First-principles data

Si2AsNO (P21, No. 4) was studied in DFT (PBEsol), where its E_form equals -1.1 eV per atom.